formula; symmetry; system; theory; remark; result
CaTa2O6; Pnma; Ca 2p core level, reference: calcium, in space group 225; DFT (r2SCAN); -; "binding energy E_B (E_VBM = 0) 343.85 eV; core-level ΔE_b -2.35 eV; initial-state component of the XPS chemical shift -4.98 eV; final-state screening contribution to the chemical shift 2.63 eV"
O3-lithium chromite; -; absolute temperature 300 K; r²SCAN+U; -; "50% quantile of the κ_L-weighted phonon frequency distribution 173 1/cm; 90% quantile of the κ_L-weighted phonon frequency distribution 312 1/cm"
NiAs-type PtSn; P63/mmc; -; DFT (r2SCAN); -; "a-axis resistivity at 300 K 6.2 μΩ cm; ρ (I ∥ c) at 300 K 14 μΩ cm"
TlCuHfS3; Cmcm; -; DFT (r2SCAN); -; "rms vibrational amplitude of thallium along a single axis at T = 0 K 0.049 Å; rms vibrational amplitude of copper along a single axis at T = 0 K 0.051 Å; rms vibrational amplitude of hafnium along a single axis at T = 0 K 0.034 Å; rms vibrational amplitude of sulfur along a single axis at T = 0 K 0.050 Å"
orthorhombic perovskite yttrium indate; -; -; DFT (r2SCAN); -; "Frohlich constant for electrons 2.14; electron polaron binding energy 117 meV; polaron mass for electrons 0.59 m₀; valence-band Fröhlich constant 4.04; h⁺ polaron binding energy 225 meV; polaron mass for holes 3.7 m₀"
AgZn2BO4; I-42m; valence-band holes; r²SCAN + SOC; The undoped crystal's own electrons and holes change the coefficient by 10 μV/K or more up to 10¹⁹ per cm³ at 900 K, and the second set's often at heavier doping and lower temperature too. Those values hang on the gap, and on giving electrons and holes the same relaxation time. r2SCAN usually makes a gap too narrow. HSE06 gives these bands a gap of 2.09 eV; "absolute Seebeck coefficient S(T = 600 K) at doping level N = 1e+18 cm⁻³ 776 μV/K; absolute Seebeck coefficient S(T = 600 K) at doping level N = 1e+19 cm⁻³ 580 μV/K; absolute Seebeck coefficient S(T = 600 K) at doping level N = 1e+20 cm⁻³ 382 μV/K; absolute Seebeck coefficient S(T = 600 K) at doping level N = 1e+21 cm⁻³ 191 μV/K"
cubic yttrium sesquioxide; -; absolute temperature 600 K; DFT (r2SCAN); -; "lattice contribution to the thermal conductivity 6.5 W/(m·K); monoisotopic lattice thermal conductivity 6.5 W/(m·K); κ_L at 100 nm grain size 4.4 W/(m·K); thermal diffusivity of the lattice 2.5 mm²/s; volumetric specific heat at constant volume 2.62 MJ/(m³ K); heat-capacity-weighted phonon–phonon linewidth in per cent of frequency 2.9"
BeSiAsP; I212121; -; r²SCAN + SOC; -; "intrinsic Seebeck coefficient at 600 K -21 μV/K; intrinsic Seebeck coefficient at 900 K 20 μV/K"